Simulation summary

With GGA-PBEsol, we obtain for Co<sub>3</sub>PdNi<sub>4</sub> in C2/m, no. 12 (at 2.5 GPa) a unit-cell edge length a of 7.913 Å, a lattice parameter b of 3.487 Å, a unit-cell parameter c of 7.000 Å, a mass per unit volume of 9.915 g/cm^3, a mean nearest-neighbour distance of 2.424 Å and a shortest Co–neighbor distance in the first coordination shell of 2.402 Å. With PBEsol+DMFT, we obtain for VNiCoGa in F-43m, no. 216 (on the lattice of VIrCoGa) a maximum dynamically screened moment of a d shell in the paramagnetic state of 0.637 Bohr magnetons, a maximum short-time (τ = 0) d-shell moment of 1.968 Bohr magnetons and a ratio of the quasiparticle effective mass to the band mass of 1.851. With GGA-PBEsol, we obtain for HgTe in P6<sub>4</sub>22, no. 181 an average DOS within approximately ±0.2 eV of the Fermi level of 0.046 states/eV per atom. Calculations on CdZnSnO<sub>4</sub> in P2/m, no. 10 with HLE16 yield an E<sub>onset</sub> (α = 10 μm⁻¹) of 3.467 eV, a reflectivity at 589 nm of 11.77 %, a refractive index n (λ = 589 nm) of 2.045, an extinction coefficient k at 589 nm of 0.002, a refractive index n (λ = 193 nm) of 2.009 and an extinction coefficient k at 193 nm of 0.552.